{"formula": "OH-terminated amorphous HfO2 (6.7 OH nm⁻²)", "case": "reaction O-H* + HfI4 → O-HfI3* + HI at a full inhibitor layer of (dimethylamino)trimethylsilane (bound by SiMe3(NMe2) + H* → SiC3H9* + C2H7N; 2.5 per nm²), less one molecule per cell,, lateral cell area 1.19 nm², under 10 Pa of gas", "xc": "transition-state theory on ωB97M-V//r²SCAN+rVV10", "remark": "not checked against measurements; a higher saddle may lie on the way; a lower path may exist; from a constrained structure, not a true saddle; one patch of a glass that a learned potential made; the rate leaves out the wait in a deeper state, so may be far too fast; the top may be a constrained point on the way into the layer; with estimated vibrations", "log10 of the net rate per site in s⁻¹ at 150 °C, ignoring competing reactions": -2.9, "log10 of the net rate per site in s⁻¹ at 250 °C, ignoring competing reactions": 0.0, "log10 of the net rate per site in s⁻¹ at 350 °C, ignoring competing reactions": 2.0}